First-principles data

- amorphous SiO2 with 4.1 OH per nm², bis(hexafluoroacetylacetonato)copper adsorbed on a full inhibitor layer of (dimethylamino)trimethylsilane (bound by SiMe3(NMe2) + H* → SiC3H9* + C2H7N; 2.8 per nm²), 1.45 nm² cell: transition-state theory on rev-vdW-DF2//r²SCAN+rVV10 (remark: not checked against measurements; crowded by its periodic images; one patch of a glass that a learned potential made; the slab has a lower form; with estimated vibrations) Arrhenius E_des for intact molecular desorption at 250 °C 0.58 eV, log10(k_des/s⁻¹) for molecular desorption at 150 °C 11.5, log10(k_des/s⁻¹) for molecular desorption at 250 °C 12.9
- bare Ru(0001), triisobutylaluminium adsorbed on a full inhibitor layer of butanethiol (bound by BuSH → C4H9S* + ½ H2; 5.7 per nm²), less one molecule per cell,, 1.57 nm² cell: transition-state theory on optB88-vdW//r²SCAN+rVV10 (remark: not checked against measurements; with estimated vibrations) Arrhenius E_des for intact molecular desorption at 250 °C 1.05 eV, log10(k_des/s⁻¹) for molecular desorption at 150 °C 7.0, log10(k_des/s⁻¹) for molecular desorption at 250 °C 9.4, log10(k_des/s⁻¹) for molecular desorption at 350 °C 11.0
- OH-terminated amorphous HfO₂ (6.7 OH nm⁻²), HfCl4 adsorbed on a full inhibitor layer of butyltrihydroxysilane (bound by Si(nBu)(OH)3 + OH* → SiC4H11O3* + H2O; 4.2 per nm²), less one molecule per cell,, simulation cell cross-section 1.19 nm²: transition-state theory on HSE06-D3(BJ)//r²SCAN+rVV10 (remark: not checked against measurements; one patch of a glass that a learned potential made; the reference layer relaxed to a lower form; with estimated vibrations) Arrhenius E_des for intact molecular desorption at 250 °C 1.70 eV, log10(k_des/s⁻¹) for molecular desorption at 150 °C -3.0, log10(k_des/s⁻¹) for molecular desorption at 250 °C 0.9, log10(k_des/s⁻¹) for molecular desorption at 350 °C 3.5
- clean TiN (100) facet, WOCl4 adsorbed on a full inhibitor layer of butanethiol (bound by BuSH → C4H9S* + ½ H2; 5.6 per nm²), simulation cell cross-section 1.78 nm²: transition-state theory on rev-vdW-DF2//r²SCAN+rVV10 (remark: not checked against measurements; the adsorbed precursor is ionized, so this holds only at about one per cell; the reference layer relaxed to a lower form; with estimated vibrations) Arrhenius E_des for intact molecular desorption at 400 °C 0.50 eV, log10(k_des/s⁻¹) for molecular desorption at 250 °C 11.8, log10(k_des/s⁻¹) for molecular desorption at 400 °C 13.0
- clean tungsten (110) surface, methoxo(methyl)bis(methylcyclopentadienyl)hafnium adsorbed on a full inhibitor layer of aniline (bound by aniline → C6H6N* + ½ H2; 2.7 per nm²), less one molecule per cell,, simulation cell cross-section 1.48 nm²: transition-state theory on rev-vdW-DF2//r²SCAN+rVV10 (remark: not checked against measurements; with estimated vibrations) Arrhenius E_des for intact molecular desorption at 250 °C 0.90 eV, log10(k_des/s⁻¹) for molecular desorption at 150 °C 8.0, log10(k_des/s⁻¹) for molecular desorption at 250 °C 10.1, log10(k_des/s⁻¹) for molecular desorption at 350 °C 11.4
- clean copper (111) surface, MoO2Cl2 adsorbed on a full inhibitor layer of acetic acid (bound by AcOH → C2H3O2* + ½ H2; 6.7 per nm²), less one molecule per cell,, simulation cell cross-section 1.48 nm²: transition-state theory on r²SCAN+rVV10 (remark: not checked against measurements; a small barrier may precede the bound state; the inhibitors move aside, over an unknown barrier; with estimated vibrations) Arrhenius E_des for intact molecular desorption at 400 °C 1.72 eV, log10 of the desorption prefactor of the molecularly adsorbed species in s⁻¹ at 400 °C 17.4, log10(k_des/s⁻¹) for molecular desorption at 250 °C 0.9, log10(k_des/s⁻¹) for molecular desorption at 400 °C 4.6, log10(k_des/s⁻¹) for molecular desorption at 550 °C 6.9